First-principles data

* Sc4P3S (space group Cmmm): HISS calculated band-gap energy 0.00 eV
* W2Ru5Ni (space group Amm2), +2% biaxial (001) strain at constant perpendicular cell length: HSEsol calculated band-gap energy 0.00 eV
* CuAu-ordered CuInS2 (space group P-4m2), +1.6% biaxial strain in the (001) plane, other dimensions held: evGW0@r²SCAN calculated band-gap energy 0.39 eV; vs measured: unstrained CuInS2 (phase not stated): band gap = 1.55 eV (77 K)
* La6UO12 (space group R-3): DFT (r2SCAN) calculated band-gap energy 2.18 eV
* C26H34N4 (space group P-1), at 1 GPa: rVV10 (remark: doubtful: the cell isn't fully relaxed) calculated band-gap energy 1.51 eV
* Pd2Ni (space group Pnma), spin-restricted: DFT (r2SCAN) calculated band-gap energy 0.00 eV
* RuRh4Ni5 (space group P3m1), +0.75% biaxial strain in the (0001) plane: DFT-PBEsol calculated band-gap energy 0.00 eV
* pyrochlore La2Sn2O7, -1.5% strain applied along the [110] axis: hybrid DFT (HSE06) calculated band-gap energy 4.52 eV; vs measured: unstrained La2Sn2O7 (pyrochlore, Fd-3m): band gap = 4.5 eV
* Fe2PdAl2B2 (space group Cmmm), biaxial ε_∥ = -2.4%, (001) plane: DFT (LDA) calculated band-gap energy 0.00 eV
* La2ScAlO6 (space group I4/m), cell parameters taken from La2LuAlO6: DFT-PBEsol calculated band-gap energy 3.45 eV
* SnGe5SeTe5 (space group Cm): PBEsol0 calculated band-gap energy 1.20 eV
* PuIn2 (space group Cmmm), +0.75% biaxial strain in the (100) plane: hybrid DFT (HSE06) (remark: not the ground state) calculated band-gap energy 0.00 eV